PBEsol predicts that HfZrNb2O8 (space group Pm) (-0.75% uniaxial strain along [001]) has an average volume per atom of 11 A^3/atom. PBEsol gives Nb2CrTiN4 (space group P3m1) (2.5 GPa) an average volume per atom of 10 A^3/atom. SCAN predicts that GaH2F (space group P4/mmm) has an average volume per atom of 11 A^3/atom. PBEsol predicts that B3V3N8 (space group P-6) (uniaxially strained by -3% along [1-100]) has an average volume per atom of 9 A^3/atom. rev-vdW-DF2 predicts that CrSSe (space group P3m1) (+1% biaxial strain in the (0001) plane) has an average volume per atom of 18 A^3/atom. PBEsol predicts that Cs3Cl2Br (space group Immm) has an average volume per atom of 43 A^3/atom. r2SCAN gives ordered Ge0.75Si0.25O2 (space group C2/m) (uniaxially strained by -0.8% along [001]) an average volume per atom of 9 A^3/atom. PET-OMAD-S (machine-learned potential) gives MoWGe2Si2 (space group C2/m) (under biaxial strain of -0.75% in the (010) plane) an average volume per atom of 14 A^3/atom.